At the DFT-r2SCAN level, FeO8RbS2 in P-3 shows a net magnetization of 0.00 Bohr magnetons per atom.
According to DFT-PBE, C15 Ni2Sc has a net magnetization of 0.00 Bohr magnetons per atom.